First-principles data

crystal	symmetry	method	average volume per atom [Å³/atom]
trigonal CaBa2Sb2	P-3m1, #164	vdW-DF-cx	40.1